DFT results

Calculations on Cu<sub>3</sub>La<sub>2</sub> (Cmcm) with DFT (r2SCAN) yield a calculated band gap of 0.00 eV. Calculations on ordered Hf<sub>0.25</sub>Ti<sub>0.75</sub>C (Pm-3m) with hybrid DFT (HSE06) yield a calculated band gap of 0.00 eV. Calculations on C<sub>15</sub>H<sub>19</sub>NO<sub>2</sub> (P-1) with hybrid DFT (HSE06) yield a calculated band gap of 5.74 eV. With hybrid DFT (HSE06), we obtain for BrCl<sub>3</sub>Nb (C2/m) a calculated band gap of 1.99 eV. With hybrid DFT (HSE06), we obtain for As<sub>2</sub>CaFeO<sub>7</sub> (P2<sub>1</sub>/c) a calculated band gap of 2.73 eV. With hybrid DFT (HSE06), we obtain for Ba<sub>2</sub>O<sub>9</sub>P<sub>2</sub>V (C2/c) a calculated band gap of 3.96 eV. Calculations on β-MnO<sub>5</sub>Te<sub>2</sub> with hybrid DFT (HSE06) yield a calculated band gap of 3.01 eV. With hybrid DFT (HSE06), we obtain for Cl<sub>5</sub>O<sub>2</sub>U<sub>2</sub> (Cmmm) a calculated band gap of 1.34 eV. With hybrid DFT (HSE06), we obtain for Nd<sub>2</sub>O<sub>11</sub>Te<sub>4</sub> (C2/c) (remark: 4f levels left out) a calculated band gap of 4.65 eV. With hybrid DFT (HSE06), we obtain for Cl<sub>3</sub>NpO (P4<sub>2</sub>/mnm) a calculated band gap of 2.67 eV. Calculations on MgMn<sub>3</sub>O<sub>13</sub>P<sub>3</sub> (P2<sub>1</sub>/m) with r2SCAN+U yield a calculated band gap of 1.38 eV. With hybrid DFT (HSE06), we obtain for CePdSbH (P3m1) a calculated band gap of 0.00 eV. With hybrid DFT (HSE06), we obtain for LaLiNpO<sub>5</sub> (C2/c) a calculated band gap of 3.80 eV. Calculations on Au<sub>3</sub>GaPd<sub>6</sub> (P2<sub>1</sub>/m) with hybrid DFT (HSE06) yield a calculated band gap of 0.00 eV. With hybrid DFT (HSE06), we obtain for Cl<sub>6</sub>GeMnSn (P-31c) a calculated band gap of 3.29 eV. Calculations on AuCa<sub>2</sub>CuN (P4/mmm) with DFT (r2SCAN) yield a calculated band gap of 0.00 eV.